HSE06 predicts that the (100) surface of ZrTe2 [C2/m] (9.5 Å film) has a DOS near EF (about ±0.2 eV) of 0.331 states/eV per atom.

r2SCAN+SOC predicts that LaZrTe3 (lanthanum zirconium telluride) [C2/m, #12] has a DOS near EF (about ±0.2 eV) of 0.632 states/eV per atom.